Calculated properties

Crystal; Symmetry; Case; Functional; Remark; Energy of formation [eV]
Ga2AlAs2Sb; P3m1; neutral Al_As center (next to 4 Ga), 24-atom simulation cell, with respect to the elemental phases; PBEsol+D3(BJ); doubtful: it includes the strain energy of another functional's geometry; 2.0
ordered In0.4Al0.6Sb0.2As0.8; P1; neutral V_Al center (site 1 of 3), 30-atom simulation cell, with respect to the elemental phases; PET-OMat-S (machine-learned potential); -; 1.8
CaO; I4/mmm; neutral H_i center, +3% biaxial (001) strain, 32-atom supercell, O-rich conditions; DFT (PBE); -; 2.7
RhAl2; P4/mmm; neutral N interstitial, 24-atom cell, Al-rich; SevenNet-0 (machine-learned potential); -; -0.3
ordered Sn0.5Si0.25Ge0.25C; P-4m2; neutral Sn_Si center, 32-atom simulation cell, with respect to the elemental phases; r2SCAN meta-GGA; doubtful: it includes the strain energy of another functional's geometry; 2.0
Ge3Si3N8; R3; neutral Ge vacancy, 28-atom cell, from the pure elements; PW91; doubtful: it includes the strain energy of another functional's geometry; 7.8
Cd2HgS3; P3m1; neutral S vacancy (site 4 of 6), 36-atom cell, from the pure elements; DFT (PBEsol); -; 2.1
ordered W0.5Mo0.5N; P3m1; neutral B_i center, 32-atom simulation cell, with respect to the elemental phases; r2SCAN meta-GGA; doubtful: it includes the strain energy of another functional's geometry; 4.4
ordered Sn0.5Ge2.5N4; Pm; neutral V_Ge center (site 1 of 5), 28-atom simulation cell, with respect to the elemental phases; r2SCAN meta-GGA; doubtful: it includes the strain energy of another functional's geometry; 9.2
half-Heusler LaPtBi; F-43m; neutral Pt-on-Bi antisite, 24-atom cell, from the pure elements; DFT (PBE); doubtful; 1.5
ordered AlAs0.5Sb0.5; R3m; neutral V_Al center (next to 1 As and 3 Sb), 28-atom simulation cell, with respect to the elemental phases; r2SCAN meta-GGA; doubtful: it includes the strain energy of another functional's geometry; 3.0
B13C2; R-3m; neutral V_B center (next to 2 C), supercell of 30 atoms, under carbon-rich conditions; DFT-LDA; doubtful: it includes the strain energy of another functional's geometry; 1.1